Computed values

A configurationally random alloy of (CoxFe1−x)2MnAl (x = 0.25) (space group Fm-3m) was studied in r2SCAN (remark: The cell didn't keep the structure that is given, since it was strained by 9%, so its values are those of a distorted form), where its mixing energy per atom (ΔE_mix) equals 24.8 meV/atom, its regular-solution interaction parameter equals 0.264 eV per shared site, its net magnetic spin moment μ_spin equals 1.84 μB/atom, its density equals 6.50 g/cm3 and its (V − V_Vegard)/V_Vegard equals 1.7 %.
the BiAuCl6 (101) surface (space group P-1) (outermost layer Cl, subsurface Cl and 4 Cl) was studied in r2SCAN+rVV10, where its filled surface-state level above Ev equals 0.11 eV and its mean in-plane tensile surface stress equals 0.1 N/m.
Fluorine replacing selenium in CsYCdSe3 (space group Cmcm) (site 8f at 0 0.38 0.54) was studied in HSE06 (remark: further charges may be stable), where its (+/−) charge transition level above the VBM equals 2.14 eV and its (+/−) charge transition level below the CBM equals 1.00 eV.
the CaAl2Se2S2 (113) surface (space group Cccm) (outermost layer CaAl2, subsurface S) was studied in r2SCAN, where its Δz of surface Al (positive away from the slab center) equals -0.67 Å and its Δz of surface Ca (positive away from the slab center) equals -0.54 Å.
Within r2SCAN, the YHg2 (10-11) surface (space group P6/mmm) (outermost layer Hg, subsurface Y) is found to have a surface energy per unit area of 0.84 J/m².
Within r2SCAN, a single Al ↔ Co site swap in Nd2Co3Al9 (space group Cmcm) (charge: 0) is found to have an E_f (close antisite pair) of 1.07 eV.
Within r2SCAN, a neutral Y vacancy in Y5ScN6 (space group C2/m) (site 2a at 0 0 0, Y-rich) is found to have a formation enthalpy of 8.42 eV.
Within r2SCAN+rVV10 with HSE06 band edges, a selenium vacancy defect in 3R-MoSe2 (space group R3m) (site 3a at 0 0 0.42) is found to have an acceptor ionization energy (0/−) of 0.86 eV, a (0/−) charge transition level below the CBM of 0.55 eV, a (−/2−) charge transition level above the VBM of 1.29 eV and a (−/2−) charge transition level below the CBM of 0.12 eV.
A sulfur vacancy defect in CuZn2GaS4 (space group I-42m) was studied in HSE06, where its (2+/0) charge transition level above the VBM equals 0.77 eV, its (2+/0) charge transition level below the CBM equals 1.86 eV, its acceptor ionization energy (0/−) equals 2.26 eV, its (0/−) charge transition level below the CBM equals 0.37 eV, its (−/2−) charge transition level above the VBM equals 2.48 eV and its (−/2−) charge transition level below the CBM equals 0.15 eV.
Within r2SCAN, the chalcopyrite InGaP2 (110) surface (space group I-42d) (outermost layer P, subsurface InGa) is found to have a lowest empty surface level below the bottom of the conduction band of 0.10 eV and a mean in-plane tensile surface stress of 0.5 N/m.
A tellurium-on-selenium antisite in Cd4TeSe3 (space group P-43m) (in the growth that favours it most) was studied in r2SCAN+rVV10 with HSE06 band edges, where its formation energy with the Fermi level at midgap equals 0.03 eV.
The (1110) surface of Mg2Zn3SeS4 (space group I-4m2) (ending in Mg2Zn3SeS4 over Mg2Zn3SeS4) was studied in r2SCAN, where its surface energy per unit area equals 0.55 J/m².
the Ca2(O2)F2 (11-1) surface (space group C2/m) (outermost layer F, subsurface O, from the bulk band edges) was studied in r2SCAN, where its electron affinity χ equals 1.20 eV.
the Zn2TeSe (010) surface (space group Cm) (outermost layer Zn2TeSe, subsurface Zn2TeSe) was studied in r2SCAN+rVV10, where its surface energy per unit area equals 0.46 J/m².
Interstitial Mg in MgSeO4 (space group Cmcm) (in equilibrium with the phases into which the crystal would decompose) was studied in r2SCAN with HSE06 band edges (remark: further charges may be stable), where its formation energy with the Fermi level at midgap equals 2.21 eV.
Tin replacing bismuth in Ba2LaBiO6 (space group C2/m) was studied in r2SCAN with HSE06 band edges, where its ZPL position for electron capture by a center of charge 0 equals 2.38 eV, its relaxation energy for electron capture in charge state 0 equals 1.13 eV, its mean phonon energy Eph for capture of an electron by the 0 charge state equals 46 meV, its lower bound on the Huang–Rhys factor S for electron capture in charge state 0 equals 24.3, its classical energy barrier to non-radiative electron capture by the defect in charge state 0 equals 0.35 eV and its emission peak energy for radiative electron capture in charge state 0 equals 1.25 eV.
Within r2SCAN with HSE06 band edges, terbium replacing titanium in β-Al2TiO5 (space group Cmcm) (in the growth that favours it most) (remark: further charges may be stable) is found to have a ΔEf(q = +3) with the Fermi energy at the VBM of 0.10 eV, a ΔEf(q = +1) with the Fermi energy at the VBM of 2.88 eV, a ΔEf(q = 0) with the Fermi energy at the VBM of 3.67 eV and a ΔEf(q = -1) with the Fermi energy at the VBM of 5.10 eV.
Bi vacancy in γ-BiB3O6 (space group P21/c) was studied in r2SCAN with HSE06 band edges, where its unpaired electron count at charge -2 equals 1 and its unpaired electron count at charge -3 equals 0.00.
Within r2SCAN+rVV10 with HSE06 band edges, a tellurium self-interstitial in Mg3HgTe4 (space group P-43m) is found to have a (2+/+) charge transition level above the VBM of 0.12 eV, a (2+/+) charge transition level below the CBM of 1.87 eV, a (+/0) charge transition level above the VBM of 0.64 eV and a donor ionization energy (+/0) of 1.35 eV.
Interstitial hydrogen in Cs2LiAl3F12 (space group R-3m) was studied in r2SCAN with HSE06 band edges, where its (+/−) charge transition level above the VBM equals 6.69 eV and its (+/−) charge transition level below the CBM equals 2.93 eV.
Within r2SCAN, the Sr2LaSbO6 (10-1) surface (space group P21/c) (outermost layer O, subsurface O and O) is found to have a filled surface-state level above Ev of 0.19 eV, a lowest empty surface level below the bottom of the conduction band of 1.06 eV and a mean in-plane tensile surface stress of 1.6 N/m.
Within r2SCAN, the Cu2O3 (110) surface (space group Cmmm) (outermost layer O, subsurface 2 Cu) is found to have a workfunction of 5.93 eV.
The (11-1) surface of ZnSO4·H2O (space group C2/c) (ending in O over SOH, from the bulk band edges) was studied in r2SCAN, where its electron affinity χ equals 3.62 eV.
Within r2SCAN+rVV10, Bi2Sn2Se5 (space group P-3m1) is found to have an electron affinity of the monolayer of 4.94 eV, a monolayer thickness excluding van der Waals radii of 13.97 Å, a layer strain upon isolation from the bulk of -0.2 %, a centre-to-centre layer separation in the crystal of 16.70 Å and a minimum interlayer atom–atom distance of 3.67 Å.
Within r2SCAN, the NpPt (110) surface (space group Cmcm) (outermost layer Pt, subsurface Np) is found to have a workfunction of 3.79 eV.
the LaPdSb (10-10) surface (space group P63/mmc) (outermost layer half a plane of La, subsurface PdSb) was studied in r2SCAN+rVV10, where its Δz of surface La (positive away from the slab center) equals -0.33 Å.
the YMoB4 (100) surface (space group Pbam) (outermost layer B (out of YMoB), subsurface B, YMo (out of YMoB), B, B, B, B, YMoB, B, B, YMoB and B) was studied in r2SCAN, where its computed Eg,surf equals 0.00 eV.
Interstitial hydrogen in Mg2Mo3O8 (space group P63mc) was studied in HSE06, where its (+/0) charge transition level above the VBM equals 1.68 eV, its donor ionization energy (+/0) equals 1.30 eV, its acceptor ionization energy (0/−) equals 2.83 eV and its (0/−) charge transition level below the CBM equals 0.15 eV.
A defect pair of an arsenic-on-gallium antisite and an arsenic-on-gallium antisite in zincblende GaAs was studied in HSE06 (remark: the host may rearrange around As_Ga–As_Ga(0)), where its (2+/0) charge transition level above the VBM equals 0.71 eV and its (2+/0) charge transition level below the CBM equals 0.64 eV.
Ga on Zr's site next to Nb on Zr's site in monoclinic ZrO2 (space group P21/c) was studied in r2SCAN, where its acceptor ionization energy (0/−) equals 3.50 eV and its (−/2−) charge transition level above the VBM equals 3.89 eV.
The dilute limit of As doping in Ir3Ge7 (space group Im-3m) was studied in r2SCAN (remark: it replaces Ge; with a chemical potential of 0.0 eV for the replaced atom), where its solution enthalpy referenced to the pure solute element equals 0.45 eV.
the chalcopyrite CdSnP2 (103) surface (space group I-42d) (outermost layer half a plane of P, subsurface Sn, P and Cd) was studied in r2SCAN+rVV10, where its surface energy per unit area equals 0.86 J/m².